r²SCAN gives tetragonal Ba3 Ge1 S4 (P4/mmm) a mean electron mass of 0.28 electron masses. r²SCAN-L gives orthorhombic Fe2 Ni5 Pt1 (Cmmm) a net moment of 1.2 μB per atom. BLYP gives cubic Be1 Hg3 S4 (P-43m) a shear modulus (Hill average) of 21.71 GPa, a Young's modulus (Hill average) of 56.84 GPa, an elastic constant C11 of 68.51 GPa, an elastic constant C12 of 40.31 GPa, an elastic constant C44 of 28.99 GPa and a Poisson's ratio (Hill average) of 0.309. r²SCAN+rVV10 predicts that hexagonal Ga2 Hf1 O6 Zn1 (P-6m2) has a density of states within about 0.2 eV of the Fermi level of 0.104 states/eV per atom. BLYP predicts that orthorhombic Ag2 Ge1 Mg1 Se4 (Ama2) (remark: doubtful: it includes the strain energy of another functional's geometry) has an energy relative to the I-4 order of 11.10 meV/atom. OFR2 predicts that orthorhombic Hf4 Ir1 Zn3 (Pmmm) has a density of states within about 0.2 eV of the Fermi level of 0.501 states/eV per atom. rev-vdW-DF2 predicts that monoclinic B1 In1 N1 P1 (C2/m) has a hole mass (harmonic mean over directions) of 0.393 m_e, a shear modulus (Hill average) of 35.71 GPa, a Young's modulus (Hill average) of 94.87 GPa and a Poisson's ratio (Hill average) of 0.328. GGA-PBEsol predicts that orthorhombic Cu1 Mo1 O4 (Cmmm) (remark: doubtful; without LO-TO splitting) has a top optical phonon of 731 cm⁻¹. r²SCAN+D3(BJ) gives C6H4ClN3 (P-1) (at 1 GPa) a longest distance from N to its first shell of neighbours of 1.396 Å and a change in volume of -5.742 %. r²SCAN predicts that Zr3Pt2NiGe3 (P3m1) has a hole mass (harmonic mean over directions) of 0.480 m_e. PET-OMat-S (machine-learned potential) predicts that orthorhombic Ge3 Pt5 Ti1 (Amm2) has a volume of 16 Å³ per atom. AM05 gives orthorhombic Ge2 Hf1 O8 Si1 (Pmmn) a theoretical band gap of 2.1 eV. GGA-PBEsol gives monoclinic Au1 F6 Ga1 K2 (C2/m) a lowest optical phonon at the zone centre (negative if imaginary) of -30.99 cm⁻¹. PET-MAD-S 1.6+D3(BJ) (machine-learned potential) predicts that C6H2B2Cl2Se4 (P-1) (at 2 GPa) has a volume of 17 Å³ per atom. HSE predicts that tetragonal Ag1 Ga1 O4 Zn2 (I-42m) (at a pressure of 4 GPa) has a volume of 12 Å³ per atom. optB88-vdW predicts that cubic N1 Zn1 (F-43m) has a theoretical band gap of 0.0 eV.